DFT results

Formula, System, Functional, Remark, Result
amorphous SiO₂ film surface with an areal OH density of 4.1/nm², "(2,4-dimethylpentadienyl)(ethylcyclopentadienyl)ruthenium adsorbed on a full inhibitor layer of acetic acid (bound by AcOH + OH* → C2H3O2* + H2O; 3.4 per nm²), at a gas pressure of 10 Pa, in a 1.45 nm² simulation cell", transition-state theory on HSE06-D3(BJ)//r²SCAN+rVV10, not checked against measurements; crowded by its periodic images; one patch of a glass that a learned potential made; the slab has a lower form; with estimated vibrations, "log10 of the equilibrium fractional coverage by the intact molecule, ignoring reactions (250 °C) -8.2"
"NH₂/NH-terminated amorphous Si₃N₄ (4.3 NH₂/nm², 4.3 NH/nm²)", "bis(ethylcyclopentadienyl)ruthenium adsorbed on a full inhibitor layer of butanal (bound by butanal → C4H8O*; 0.9 per nm²), at a gas pressure of 10 Pa, in a 1.16 nm² simulation cell", transition-state theory on ωB97M-V//r²SCAN+rVV10, not checked against measurements; one patch of a glass that a learned potential made; the slab has a lower form; with estimated vibrations, "log10 of the equilibrium fractional coverage by the intact molecule, ignoring reactions (250 °C) -3.6"
Ru(0001) (clean surface), "(1,3-cyclohexadiene)(p-cymene)ruthenium adsorbed on a full inhibitor layer of butanethiol (bound by BuSH → C4H9S* + ½ H2; 5.7 per nm²), at a gas pressure of 10 Pa, in a 1.57 nm² simulation cell", transition-state theory on optB88-vdW//r²SCAN+rVV10, not checked against measurements; with estimated vibrations, "log10 of the equilibrium fractional coverage by the intact molecule, ignoring reactions (250 °C) -7.3"
amorphous TiO₂ film surface with an areal OH density of 4.1/nm², "bis(ethylcyclopentadienyl)ruthenium adsorbed on a full inhibitor layer of butylphosphonic acid (bound by BuPO3H2 + OH* → PC4H10O3* + H2O; 3.4 per nm²), at a gas pressure of 10 Pa, in a 1.46 nm² simulation cell", transition-state theory on HSE06-D3(BJ)//r²SCAN+rVV10, not checked against measurements; one patch of a glass that a learned potential made; with estimated vibrations, "log10 of the equilibrium fractional coverage by the intact molecule, ignoring reactions (250 °C) -6.4"
amorphous HfO₂ film surface with an areal OH density of 6.7/nm², "tricarbonyl(trimethylenemethane)ruthenium adsorbed on a full inhibitor layer of (dimethylamino)trimethylsilane (bound by SiMe3(NMe2) + H* → SiC3H9* + C2H7N; 2.5 per nm²), at a gas pressure of 10 Pa, in a 1.19 nm² simulation cell", transition-state theory on optB88-vdW//r²SCAN+rVV10, not checked against measurements; one patch of a glass that a learned potential made; with estimated vibrations, "log10 of the equilibrium fractional coverage by the intact molecule, ignoring reactions (250 °C) -5.8"
Cu(111) (clean surface), "tricarbonyl(2,3-dimethylbutadiene)ruthenium adsorbed on a full inhibitor layer of butylphosphonic acid (bound by BuPO3H2 → PC4H10O3* + ½ H2; 5.4 per nm²), at a gas pressure of 10 Pa, in a 1.48 nm² simulation cell", transition-state theory on rev-vdW-DF2//r²SCAN+rVV10, not checked against measurements; with estimated vibrations, "log10 of the equilibrium fractional coverage by the intact molecule, ignoring reactions (250 °C) -11.7"
Mo(110) (clean surface), "MoOCl4 adsorbed on a full inhibitor layer of butanethiol (bound by BuSH → C4H9S* + ½ H2; 5.9 per nm²), at a gas pressure of 10 Pa, in a 1.54 nm² simulation cell", transition-state theory on optB88-vdW//r²SCAN+rVV10, "not checked against measurements; each molecule is taken to wait as the bound ion; it binds more strongly between the inhibitors; the adsorbed precursor is ionized, so this holds only at about one per cell; with estimated vibrations", "log10 of the equilibrium fractional coverage by the intact molecule, ignoring reactions (400 °C) -0.2"
clean TiN(100) surface, "methanethiol adsorbed, at a gas pressure of 10 Pa, in a 1.16 nm² simulation cell", transition-state theory on optB88-vdW//r²SCAN+rVV10, not checked against measurements, "log10 of the equilibrium fractional coverage by the intact molecule, ignoring reactions (250 °C) -5.0"
W(110) (clean surface), "tetrakis(dimethylamido)hafnium adsorbed on a full inhibitor layer of benzaldehyde (bound by benzaldehyde → C7H5O* + ½ H2; 2.0 per nm²), at a gas pressure of 10 Pa, in a 1.48 nm² simulation cell", transition-state theory on r²SCAN+rVV10, not checked against measurements; with estimated vibrations, "log10 of the equilibrium fractional coverage by the intact molecule, ignoring reactions (250 °C) -9.6"
amorphous Al2O3 with 7.2 OH per nm², "MoCl5 adsorbed on a full inhibitor layer of iodoethane (bound by EtI + H* → C2H5* + HI; 4.5 per nm²), 1.11 nm² cell, gas at 10 Pa", transition-state theory on r²SCAN+rVV10, not checked against measurements; one patch of a glass that a learned potential made; the slab has a lower form; with estimated vibrations, "log10 of the equilibrium fractional coverage by the intact molecule, ignoring reactions (400 °C) -6.4"
Cu₂O(100) with 5.6×10¹⁴ cm⁻² bridging OH (copper native oxide model), "tricarbonyl(trimethylenemethane)ruthenium adsorbed on a full inhibitor layer of 3-hexyne (bound by hexyne + H* → C6H11*; 2.8 per nm²), at a gas pressure of 10 Pa, in a 1.43 nm² simulation cell", transition-state theory on r²SCAN+rVV10, not checked against measurements; with estimated vibrations, "log10 of the equilibrium fractional coverage by the intact molecule, ignoring reactions (250 °C) -9.4"
AlN(0001) with 3/4 ML NH₂ and 1/4 ML NH₃ on the top-layer Al atoms, "(1-ethyl-1,4-cyclohexadiene)(ethylbenzene)ruthenium adsorbed, at a gas pressure of 10 Pa, in a 1.00 nm² simulation cell", transition-state theory on HSE06-D3(BJ)//r²SCAN+rVV10, not checked against measurements; crowded by its periodic images; the polar slab has an unscreened field, "log10 of the equilibrium fractional coverage by the intact molecule, ignoring reactions (250 °C) -5.8"
amorphous Ta₂O₅ film surface with an areal OH density of 4.7/nm², "H2 adsorbed on a full inhibitor layer of acetic acid (bound by AcOH + OH* → C2H3O2* + H2O; 3.9 per nm²), at a gas pressure of 10 Pa, in a 1.27 nm² simulation cell", transition-state theory on ωB97M-V//r²SCAN+rVV10, r2SCAN+rVV10 missed its lab check on layers' densities and losses; one patch of a glass that a learned potential made; the reference surface relaxed to a lower form; the slab has a lower form, "log10 of the equilibrium fractional coverage by the intact molecule, ignoring reactions (250 °C) -7.5"